At the LAK on r2SCAN geometries level, an In atom (bonded to 6 O; to 5 O without the defect; 3.63 Å from the defect) at interstitial H (charge -1; as H on metal; nearest metals In at 1.8 Å, In at 2.5 Å, In at 2.9 Å, Zn at 3.3 Å and Zn at 3.5 Å) in amorphous In-Ga-Zn oxide (In:Ga:Zn = 4:1:1) (remark: such values missed their lab check, which had only other elements; a learned potential made the glass; usually not the lowest form at this charge; includes a lasting rearrangement of the glass) shows a ¹¹⁵In NMR quadrupolar coupling parameter C_Q of -189 MHz. At the LAK on r2SCAN geometries level, an In atom (bonded to 6 O at 2.08 to 2.34 Å) in non-crystalline In–Ga–Zn oxide with [In]:[Ga]:[Zn] = 4:2:3 (defect-free, quenched sample 4) (remark: such values missed their lab check, which had only other elements; a learned potential made the glass; the sign means little, as η is near 1) shows a ¹¹⁵In NMR quadrupolar coupling parameter C_Q of 198 MHz. At the LAK on r2SCAN geometries level, an In atom (bonded to 6 O; to 5 O without the defect; 3.25 Å from the defect) at interstitial H (charge +1; as a hydroxyl; nearest metals Ga at 2.4 Å, Zn at 2.4 Å, Zn at 2.6 Å, Zn at 2.9 Å and Zn at 3.2 Å) in amorphous InGaZnO4 generated with a cooling rate of 270 K/ps (remark: such values missed their lab check, which had only other elements; a learned potential made the glass) shows a ¹¹⁵In NMR quadrupolar coupling parameter C_Q of 155 MHz. According to LAK on r2SCAN geometries, an In atom (bonded to 6 O; 2.70 Å from the defect) at interstitial H (charge +1; as a hydroxyl; nearest metals In at 2.5 Å, In at 2.5 Å, In at 2.6 Å, In at 2.7 Å and In at 2.8 Å) in a-In2O3 (remark: such values missed their lab check, which had only other elements; a learned potential made the glass) has a ¹¹⁵In NMR quadrupolar coupling parameter C_Q of 210 MHz. According to r2SCAN meta-GGA, an In atom (bonded to 5 O at 2.02 to 2.45 Å) in amorphous In-Ga-Zn oxide (In:Ga:Zn = 2:1:1) (defect-free, quenched sample 7) (remark: such values missed their lab check, which had only other elements; a learned potential made the glass) has a ¹¹⁵In NMR quadrupolar coupling parameter C_Q of -234 MHz and a η (EFG) of 0.38. At the LAK on r2SCAN geometries level, an In atom (bonded to 5 O; 2.82 Å from the defect) at interstitial H (charge -1; as a hydroxyl; nearest metals Zn at 2.3 Å, In at 2.5 Å, In at 2.6 Å, In at 2.8 Å and In at 2.8 Å) in non-crystalline In-Zn oxide of metal composition In:Zn = 1:1 (remark: such values missed their lab check, which had only other elements; a learned potential made the glass; metals trap two of the electrons, and in HSE06 such forms are almost never as stable as charge +1; includes a lasting rearrangement of the glass) shows a ¹¹⁵In NMR quadrupolar coupling parameter C_Q of 243 MHz. At the HSE06 on r2SCAN geometries level, an In atom (bonded to 5 O; 2.90 Å from the defect) at interstitial H (charge -1; as H on metal; nearest metals In at 2.0 Å, In at 2.0 Å, In at 2.8 Å, In at 2.9 Å and In at 3.0 Å) in non-crystalline In–Ga–Zn oxide with [In]:[Ga]:[Zn] = 3:1:1 (remark: such values missed their lab check, which had only other elements; a learned potential made the glass; usually not the lowest form at this charge; includes a lasting rearrangement of the glass) shows a ¹¹⁵In NMR quadrupolar coupling parameter C_Q of 186 MHz. According to r2SCAN meta-GGA, an In atom (bonded to 5 O at 2.05 to 2.23 Å) in non-crystalline In–Ga–Zn oxide with [In]:[Ga]:[Zn] = 10:1:1 (defect-free, quenched sample 4) (remark: such values missed their lab check, which had only other elements; a learned potential made the glass) has a ¹¹⁵In NMR quadrupolar coupling parameter C_Q of 112 MHz and a η (EFG) of 0.58. According to LAK on r2SCAN geometries, an In atom (bonded to 5 O and 1 H; to 6 O without the defect; 2.29 Å from the defect) at an O vacancy holding one H (charge +1; as H on metal; the missing O was bonded to 2 In and 1 Ga; nearest metals In at 2.0 Å, In at 2.4 Å, Ga at 2.4 Å, Ga at 3.2 Å and Zn at 3.5 Å) in non-crystalline In–Ga–Zn oxide with [In]:[Ga]:[Zn] = 3:1:2 (remark: such values missed their lab check, which had only other elements; a learned potential made the glass) has a ¹¹⁵In NMR quadrupolar coupling parameter C_Q of -234 MHz.